## Ba2In2O5 (space group Ima2, No. 46)
LDA results
remark: doubtful
orientationally averaged effective hole mass (harmonic average): 0.704 mₑ

## Ba2UMnS6 (space group Fm-3m, No. 225), uniaxial strain ε = +1.5% along [110]
LDA+U results
magnetic moment per atom: 0.50 Bohr magnetons per atom

## Ca2AsH (space group P4/nmm)
PET-OMat-S (machine-learned potential) results
lowest Γ-point phonon frequency excluding acoustic modes (imaginary reported as negative): 89.53 1/cm

## Sr3Al2In4 (space group C2/m, No. 12)
HSE06 results
mean atomic volume: 29.2 Å³/atom